Computed values

Sc$_{2}$RuIn in P4/mmm
functional: PBEsol + Boltzmann transport
remark: the same calculation in r2SCAN missed its lab check
electron-phonon resistivity at 673 K along [100]: 40.5 micro-ohm cm
electrical resistivity due to phonon scattering at 673 K, current along c: 23.2 micro-ohm cm
phonon-limited electrical resistivity at 673 K, averaged over directions: 32.4 micro-ohm cm

beta-Si$_{3}$N$_{4}$, C at the N position (C$_\text{N}$), 3-coordinate N site, mean N–Si bond length 1.73 Å, spin-only moments 1 μB (charge 0) and 0 μB (charge -1), charge -1 in a higher-lying local minimum
functional: HSE06 hybrid DFT
remark: such barriers missed their lab check, and real ones can be far lower
E$_{b}$,n (classical, CC diagram, q = 0 before capture): 1.73 eV
Marcus electron-capture barrier, q = 0: 1.80 eV
classical hole capture barrier at charge -1 from the configuration coordinate diagram: 0.96 eV
activation barrier for capture of a hole at charge -1, Marcus model: 0.79 eV

aqueous SiH(SiH$_{3}$)$_{2}$–Cl + H$_{3}$O⁺ acid hydrolysis reaction (Si–Cl cleavage, cluster model of Si following a halogen etch), direct mechanism with no adduct intermediate, 3 additional explicit waters, etchant concentration 1 mol/L
functional: r2SCAN-D4/SMD//B3LYP-D4
remark: this method missed its lab check; probably too high, as the hydronium must stay beside the bond
complexation free energy at 25 °C (reactant complex minus separated reactants): 36.7 kJ mol⁻¹
G(TS) − G(separated reactants) at 25 °C for forming Si-O and breaking Si-Cl: 105.4 kJ mol⁻¹
product-complex free energy at 25 °C, referenced to the free reactants: 51.9 kJ mol⁻¹

amorphous indium zinc oxide with an atomic In:Zn ratio of 1:3, O atom (bonded to 1 In and 3 Zn; 2.98 Å from the defect) at interstitial H (charge -1; as a hydroxyl; nearest metals In at 2.4 Å, Zn at 2.5 Å, Zn at 2.6 Å, Zn at 2.8 Å and Zn at 2.9 Å)
functional: r2SCAN meta-GGA
remark: such values missed their lab check; a learned potential made the glass; it may ionize in a larger cell; metals trap two of the electrons, and in HSE06 such forms are almost never as stable as charge +1; includes a lasting rearrangement of the glass
¹⁷O quadrupole coupling constant (C_Q): 3.18 MHz
electric field gradient asymmetry parameter: 0.38